DFT results

According to r2SCAN, Si-segregated Mo(110)/TiN(001) coincidence interface (solute in place of Mo, 1.4 Å away from the interface plane, areal density one solute per 0.84 nm², 12:10 cell matching, rotation angle 26.2°, TiN in-plane strains of -1.9% and -4.1%) (remark: not checked against measurements; an idealized interface, with no sites tried inside the TiN) has a solute segregation energy, referenced to a substitutional site in bulk Mo (negative values favour segregation) of -0.13 eV.